Computed values

PF adsorbate on the Co/Si-terminated CoSi(100) facet / rev-vdW-DF2 / shortest P–Co bond length between adsorbate and surface 2.15 Å / shortest P–Si bond length between adsorbate and surface 2.29 Å / F–P bond length in the adsorbate 1.65 Å